WC run on SnPb3SeSTe2 in Pm, SL with (m, n) = (2, 2) (remark: doubtful: it includes the strain energy of another functional's geometry) finished: formation energy = -0.40 eV/atom
PET-OMat-S (machine-learned potential) run on FeMnB in P4/mbm, SL with (m, n) = (1, 1) finished: formation energy = -0.34 eV/atom
rMS-RPBEl run on FeMn4 in I4/m finished: computed band gap = 0.00 eV
r2SCAN run on Pb2MgCaP4 in P222_1, SL with (m, n) = (2, 2) finished: electron effective mass = 0.16 m_e